| Formula | Space group | Theory | Remark | Hole effective mass (harmonic mean over directions) [m₀] |
|---|---|---|---|---|
| Cd₃WN₄ | I4̄2m | r2SCAN | doubtful | 1.549 |
| LiCuAl₂S₄ | I4̄ | r²SCAN+D4 | doubtful | 1.567 |